Simulation summary

When an O atom (bonded to 1 In and 3 Zn; 3.76 Å from the defect) at interstitial H (charge -1; as a hydroxyl; nearest metals Ga at 2.4 Å, In at 2.5 Å, Zn at 2.6 Å, In at 2.6 Å and Ga at 3.5 Å) in a-InGaZnO4 obtained at a quenching rate of 3 K ps⁻¹ is calculated with r²SCAN (remark: such values missed their lab check; a learned potential made the glass; metals trap two of the electrons, and in HSE06 such forms are almost never as stable as charge +1; includes a lasting rearrangement of the glass; the sign means little, as η is near 1), the electric quadrupole coupling constant C_Q of the O-17 nucleus is 1.25 MHz and the EFG tensor asymmetry is 0.99.